First-principles data

| Compound | Space group | System | Theory | Remark | Result |
|---|---|---|---|---|---|
| Cu1 S2 Sn1 | P4mm, no. 99 | - | rev-vdW-DF2 | doubtful: the k-mesh, or the interpolation on it, may be too coarse | electronic density of states near the Fermi level (within about 0.2 eV) 0.385 states/eV per atom |
| LaCo2As2 | I4/mmm | (101) surface, 3.8 Å film | rSCAN | - | electronic density of states near the Fermi level (within about 0.2 eV) 0.891 states/eV per atom; spin polarization ratio near the Fermi energy -38.37 %; maximum local spin moment 1.183 μ_B |
| FeSi2 | Fm-3m | (111) surface, 15.6 Å film | WC | - | electronic density of states near the Fermi level (within about 0.2 eV) 0.864 states/eV per atom; maximum local spin moment 0.000 μ_B |
| Rh3 Si2 | P-3m1, no. 164 | - | revPBE | - | electronic density of states near the Fermi level (within about 0.2 eV) 0.247 states/eV per atom |
| C1 N3 Ti4 | C2/m, no. 12 | - | r2SCAN | - | electronic density of states near the Fermi level (within about 0.2 eV) 0.354 states/eV per atom |
| Ge1 Si1 W1 | Cmcm, no. 63 | (100) facet, film thickness 6.9 Å | PBEsol | doubtful | electronic density of states near the Fermi level (within about 0.2 eV) 0.637 states/eV per atom |
| Nb1 S4 W1 | Pmma, no. 51 | sheet, 1L nanosheet | rev-vdW-DF2 | - | electronic density of states near the Fermi level (within about 0.2 eV) 0.467 states/eV per atom |
| Te | Pm-3m | - | RPBE | - | electronic density of states near the Fermi level (within about 0.2 eV) 0.599 states/eV per atom; average Fermi velocity 15.13 10⁵ m/s |
| Ru | Fm-3m | (110) surface, 9.4 Å film | PBEsol | - | electronic density of states near the Fermi level (within about 0.2 eV) 1.396 states/eV per atom |
| MnP-type NiSi | Pnma | (001) surface, 11.3 Å film | r2SCAN | - | electronic density of states near the Fermi level (within about 0.2 eV) 0.359 states/eV per atom |
| MoReS4 | Pm | - | PBE+SOC | - | electronic density of states near the Fermi level (within about 0.2 eV) 0.469 states/eV per atom |
| D022 TiAl3 | - | - | RPBE | - | electronic density of states near the Fermi level (within about 0.2 eV) 0.428 states/eV per atom; average Fermi velocity 4.663 10⁵ m/s |